DFT results

Sc substituting for In in rock-salt InAs (Fm-3m) (1 in 16) was studied in PET-MAD-S 1.6 (machine-learned potential), where its substitution energy equals -2.31 eV.
Within GGA-PBEsol, a (001)-oriented surface of ScPdIn2 (Cmcm, orthorhombic) (slab thickness = 3.6 Å) is found to have a work function of 3.92 eV.